Simulation summary

PBEsol+SOC run on MgCrSi4O10 (space group P4/ncc) finished: magnetic moment per atom = 0.25 μB per atom
HSE06 run on FePd5Sb (space group P4/mmm) (remark: doubtful: it includes the strain energy of another functional's geometry) finished: formation energy from the elements = -0.49 eV atom⁻¹